compound; space group; system; method; ΔH_f of the defect at E_F = E_VBM + E_g/2 in its most favorable growth limit [eV]; defect formation energy E_f (most stable site, E_F at mid-gap, growth conditions favoring the defect) [eV]
Bi4O4Se3; Amm2; In-for-Bi substitution (In_Bi); the study of a defect (r2SCAN, against HSE06's band edges); 0.53; 0.53